Q: What does r2SCAN give for the (01-15) surface of Hf2TaW3 (R-3m)?
A: The WF is 4.01 eV.

Q: What does r²SCAN+rVV10 give for HgAl2SnSe2S4 (P-4)?
A: The crystal density is 4.47 g/cm^3 and the cohesive energy per atom is 3.68 eV/atom.

Q: What does r²SCAN+rVV10 give for InGeSe3 (P-31m)?
A: The formation energy of a surface Se vacancy is 1.38 eV.

Q: What does r2SCAN give for the (100) surface of CaMo2O7 (P21)?
A: The IP is 7.60 eV.

Q: What does r²SCAN+rVV10 give for Li4Ca3Si2N6 (C2/m)?
A: The magnetic moment per atom is 0.00 μ_B/atom.

Q: What does r²SCAN+rVV10 give for CsGaSiSe4 (I-4)?
A: The E_form is -0.92 eV/atom.

Task: estimate the r2SCAN result for the (100) surface of Cs2AgBiCl6 double perovskite (Fm-3m).
Answer: E_surf 0.22 J/m^2

Q: What does r²SCAN+rVV10 give for Cd2Zn3I8 (P21/m)?
A: The bulk elastic modulus is 15 GPa.

Q: What does SCAN give for MgZn2Be2Te5 (P-4m2)?
A: The magnetic moment per atom is 0.00 μ_B/atom.

Task: estimate the r²SCAN+rVV10 result for MgZn3O4 (R3m).
Answer: cell volume per atom 11.7 Å³ per atom

Q: What does r2SCAN give for a (02-21) slab of trigonal strontium digermanide?
A: The E_surf is 0.70 J/m^2.

Task: estimate the r2SCAN result for the (010) surface of LiCuZnSiS4 (Pc).
Answer: E_surf 0.36 J/m^2

Q: What does r2SCAN give for Fe4CoAs2Se2 (Cm)?
A: The maximum on-site magnetic moment is 3.07 μB, the magnetization is 1.04 T, the absolute value of the spin polarization at E_F is 57 % and the energetic preference for ferromagnetism over the lowest-lying alternative ordering is 14 meV per magnetic atom.

Q: What does r2SCAN give for Sc2In2S (R-3m)?
A: The magnetic moment per atom is 0.00 μ_B/atom.

Task: estimate the r²SCAN+rVV10 result for Cs3Pd6In2Sn4 (P-3m1).
Answer: magnetic moment per atom 0.00 μ_B/atom

Task: estimate the r2SCAN result for Ba4La2Cu4Ta2O17 (P4/mmm).
Answer: bulk elastic modulus 150 GPa

Task: estimate the r2SCAN result for Cr5B4 (Immm).
Answer: shear modulus μ 210 GPa and E-modulus 480 GPa

Task: estimate the r²SCAN+rVV10 result for HfTi3O8 (P-1).
Answer: shear modulus μ 61 GPa and E-modulus 164 GPa

Task: estimate the G0W0 with spin-orbit coupling result for Cs2BeSiTe4 (C2).
Answer: calculated VBM–CBM gap 3.00 eV

Task: estimate the HSE06 result for Te2S3O13 (C2).
Answer: calculated VBM–CBM gap 4.59 eV

Q: What does r²SCANh give for Ba7AgNb16O48 (Pm)?
A: The cell volume per atom is 13.7 Å³ per atom.

Task: estimate the PBEsol result for CsCr6Te8 (P-3).
Answer: cell volume per atom 23.9 Å³ per atom

Task: estimate the r2SCAN result for Hf3NbC4 (Pm-3m).
Answer: E_form -0.99 eV/atom

Q: What does r2SCAN give for dilute-limit Cu incorporation in ScCoC2 (P4/nmm)?
A: The solution energy of Cu is 0.86 eV, the E_sol(Cu) at the solubility limit is 0.86 eV, the ΔV_rel(Cu) is 2.2 Å3 and the excess of the dissolution enthalpy at saturation over its element-referenced value is 0.00 eV.